Compound & Case & Theory & Remark & Result \\
\hline
an extra C atom in amorphous Ta50Si20N30 & in one cell, at the highest saddle of the easiest endless path, with nearby atoms Si 1.91, Ta 2.11, Ta 2.15, Ta 2.33, Ta 2.53 Å away & r²SCAN & a learned potential made the glass; no mode is imaginary here, as the unstable one also moves the host & vibrational frequency of C in the fixed host (lowest of three modes) 180 cm⁻¹; vibrational frequency of C in the fixed host (middle of three modes) 536 cm⁻¹; vibrational frequency of C in the fixed host (highest of three modes) 627 cm⁻¹ \\
W(100) with C at the transition state for inward diffusion & between the most stable absorbed states of C at depths ≤ 2.15 Å and 2.15–4.3 Å, at 1.2 atoms/nm² & rev-vdW-DF2 & - & vibrational frequency of C in the fixed host (lower of two modes across the path) 692 cm⁻¹; vibrational frequency of C in the fixed host (higher of two modes across the path) 749 cm⁻¹ \\
one carbon atom introduced into the amorphous Ti35Al15N50 structure & in one cell, at the most stable site, with nearby atoms Ti 2.04, Al 2.07, Ti 2.13, Ti 2.14, Ti 2.24, Ti 2.25 Å away & r²SCAN & a most stable site has a host atom moved to another place, and a lower one may have been missed; a learned potential made the glass & vibrational frequency of C in the fixed host (lowest of three modes) 457 cm⁻¹; vibrational frequency of C in the fixed host (middle of three modes) 536 cm⁻¹; vibrational frequency of C in the fixed host (highest of three modes) 659 cm⁻¹ \\